Calculated properties

MACE-MPA-0+D3(BJ) (machine-learned potential) predicts that HfSnPtSe6 (Cm) has a Voigt–Reuss–Hill shear modulus of 19.20 GPa, an E_Hill of 49.24 GPa and a Voigt-Reuss-Hill Poisson ratio ν_VRH of 0.282.

r2SCAN meta-GGA gives NbNi2 (P6_3/mmc) an electronic density of states near the Fermi level (within about 0.4 eV) of 1.300 states/eV per atom.

rVV10 gives Pt2Al3 (P-3m1) an electronic density of states near the Fermi level (within about 0.4 eV) of 0.191 states/eV per atom.

DFT-LDA gives Cs3Au2I (P4/mmm) (remark: doubtful: it includes the strain energy of another functional's geometry) a ΔH_f of -0.8 eV/atom.

vdW-DF2 gives Ag2Cu5(0001) surface (R-3m) (14.8 Å film) (remark: doubtful) a vacuum work function of 4.9 eV.

r2SCAN meta-GGA gives Pd7Ag (Fm-3m) an electronic density of states near the Fermi level (within about 0.4 eV) of 1.319 states/eV per atom.

r2SCAN meta-GGA predicts that Hf8CN4 (R-3m) has an electronic density of states near the Fermi level (within about 0.4 eV) of 0.417 states/eV per atom.

r2SCAN meta-GGA predicts that the Co(Ge) defect in ZnGeO3 (Pnma) (1 in 8) (remark: doubtful: the run may have ended in a false, metastable or unconverged electronic or spin state) has an energy of substitution of 3.2 eV.

vdW-DF3-opt1 predicts that Ag2HgSiS3Te(010) surface (Cm) (7.9 Å film) has a calculated E_g of 1.4 eV.

SOGGA predicts that the B(C) defect in V3AlC2 (P6_3/mmc) (1 in 16) has an energy of substitution of 0.4 eV.

r2SCAN meta-GGA predicts that TaW5 (C2/m) has an electronic density of states near the Fermi level (within about 0.2 eV) of 0.346 states/eV per atom.

HSE06 hybrid DFT gives CsAuSe3 (C2/c) a calculated E_g of 2.2 eV.

HISS gives the (10-10) surface of AgCuF6 (R-3) (6.1 Å film) a calculated E_g of 2.2 eV.

rMS-RPBEl predicts that Mg2Rh2Al(100) surface (P4/mbm) (9.4 Å film) has a vacuum work function of 3.5 eV.

PBEsol+SOC gives the (100) surface of CaMnSb2 (P4/nmm) (6.4 Å film) (remark: not the ground state) a calculated E_g of 0.0 eV.

r2SCAN meta-GGA predicts that the Zr(Ca) defect in CaWO4 (I4_1/a) (12.5% Zr) has a unit-cell edge length a of 5.199 Å, a c lattice constant of 11.22 Å, a ⟨d_NN⟩ (dopant site, 8-fold coordination) of 2.229 Å and a relative variation of the volume per atom of -2.723 %.